Crystal & Symmetry & Case & Functional & Remark & Substitution energy [eV] \\
\hline
α-germanium telluride & R3m, No. 160 & Ga$_{Ge}$, 1-in-16 replacement & DFT (LDA) & doubtful: it includes the strain energy of another functional's geometry & -0.11 \\
Sn$_2$Si$_5$Ge$_7$ & Cm, No. 8 & B$_{Si}$ (site 3 of 3), 1-in-10 replacement & r2SCAN+SOC & doubtful: it includes the strain energy of another functional's geometry & 1.17 \\
Pb$_2$SnSe$_2$Te & C2/m, No. 12 & Ga$_{Sn}$, 1-in-5 replacement & DFT (PBE) & - & 0.35 \\
nickel monosilicide & Pmmn, No. 59 & Al$_{Si}$, 1-in-16 replacement & DFT (LDA) & doubtful: it includes the strain energy of another functional's geometry & -0.41 \\